Within r²SCAN, B19 PdTi (space group Pmma, #51) is found to have a formation energy from the elements of -0.5 eV/atom.